We ran GGA-PBEsol on LaThNi4 in P4/nmm, #129 and found that its cell volume per atom is 17 Å³ per atom.

We ran r2SCAN+rVV10 on ThPO in C2/m, #12 and found that its cell volume per atom is 19 Å³ per atom.

We ran r²SCAN on Mg3Zr in P-3m1 and found that its cell volume per atom is 23 Å³ per atom.

When Ba2Ca2Bi2O in I4/mmm, #139 is calculated with r2SCAN+rVV10, the cell volume per atom is 31 Å³ per atom.

We ran optB86b-vdW on YTeSe4 in Cmc2_1, #36 and found that its cell volume per atom is 29 Å³ per atom.

When NdMg2Ni in Cmcm, #63 is calculated with r²SCAN, the cell volume per atom is 21 Å³ per atom.

When HfAsSe in P4/nmm, #129 is calculated with r2SCAN+rVV10, the cell volume per atom is 19 Å³ per atom.

We ran r²SCAN on Cu2ZnO4 in I41/amd and found that its cell volume per atom is 11 Å³ per atom.

When CaIF in P4/nmm, #129 is calculated with r²SCAN, the cell volume per atom is 25 Å³ per atom.

We ran r²SCAN on Na8O3(O2) in P4/mmm and found that its cell volume per atom is 14 Å³ per atom.

When CsLi2F3 in P4/mmm, #123 is calculated with r²SCAN, the cell volume per atom is 14 Å³ per atom.

We ran r2SCAN+rVV10 on Pt3In3Ga4 in Im-3m, #229 (spin-paired calculation) and found that its cell volume per atom is 19 Å³ per atom.